LaNi4Ag (F-43m)
functional: HSE06
bulk elastic modulus: 126 GPa

AgCu2PTe4 (Ama2)
functional: PET-OMat-S (machine-learned potential)
bulk elastic modulus: 46 GPa

Cd5MgS5Se (Cm)
functional: PET-OMat-S+D3(BJ) (machine-learned potential)
bulk elastic modulus: 57 GPa

trigonal BiPSb2Sc4 (P-3m1)
functional: PBEsol
bulk elastic modulus: 77 GPa

ZnAsP (P3m1)
functional: LDA
bulk elastic modulus: 83 GPa

hexagonal Ga2Ir2Pb (P6_3/mmc)
functional: HSE06
bulk elastic modulus: 137 GPa

trigonal As4Ba3Cu2Mg2 (P-3m1)
functional: PBEsol
bulk elastic modulus: 54 GPa

orthorhombic ordered Mg0.5Cd0.5S (Pmc2_1)
functional: PBEsol
bulk elastic modulus: 60 GPa

cubic CdNi2Sc (Fm-3m)
functional: LDA
bulk elastic modulus: 161 GPa

hexagonal AuBiSr (P6_3/mmc)
functional: r²SCAN
bulk elastic modulus: 47 GPa

orthorhombic Li2Se3Si (Cmc2_1)
functional: PET-OMAD-S (machine-learned potential)
bulk elastic modulus: 31 GPa

tetragonal NbO2 (I4_1/amd)
functional: PBEsol
bulk elastic modulus: 201 GPa
observed: NbO2 (I41/a): bulk modulus = 235 GPa

rhombohedral BiCdGaSe (R3m)
functional: r²SCAN
bulk elastic modulus: 46 GPa

hexagonal Ni7W (P-6m2)
functional: r²SCAN
bulk elastic modulus: 249 GPa

Zr2Nb3CrN6 (P3m1)
functional: MACE-MPA-0 (machine-learned potential)
bulk elastic modulus: 275 GPa

rhombohedral CdF6Ni (R-3)
functional: PET-OMat-S (machine-learned potential)
bulk elastic modulus: 28 GPa

MAX-phase AlCHf2
functional: PBEsol
bulk elastic modulus: 144 GPa

orthorhombic Al3As3BSb (Amm2)
functional: MACE-MPA-0 (machine-learned potential)
bulk elastic modulus: 77 GPa

Mg3CuN (Pm-3m)
functional: HSE06
bulk elastic modulus: 79 GPa

trigonal CrH6LiRb2 (P-3m1)
functional: MACE-MPA-0 (machine-learned potential)
bulk elastic modulus: 17 GPa

tetragonal Co4Ni4Pt (I4/mmm)
functional: EAM (force field)
bulk elastic modulus: 185 GPa

rhombohedral AlCCr2 (R3m)
functional: r²SCAN
bulk elastic modulus: 204 GPa
observed: AlCCr2 (P63/mmc): bulk modulus = 166 GPa (anvil cell compression)

orthorhombic As2FeV (Pmc2_1)
functional: PBEsol
bulk elastic modulus: 162 GPa

rhombohedral CoFe4Ge2 (R-3m)
functional: MACE-MPA-0 (machine-learned potential)
bulk elastic modulus: 147 GPa